compound; space group; case; functional; remark; isotropic hyperfine coupling constant of ¹⁷⁷Hf [MHz]; ¹⁷⁷Hf anisotropic hyperfine parameter b (A∥ = a + 2b) [MHz]
HfZrO4; Pc; Fe on Hf's site, polar orthorhombic phase, Hf and Zr in alternate (001) planes, charge +1, spin 5/2, about C1 symmetry, nucleus: Hf with 7 O at 2.02 to 2.29 Å, 4.07 Å from the atom with the most spin; PBEsol on HSE06 geometries; "hardly checked against measurements for such a metal; a lower, rearranged state exists; not a gapped ground state in this method; the isotropic part lacks core polarization"; -2.12; -0.02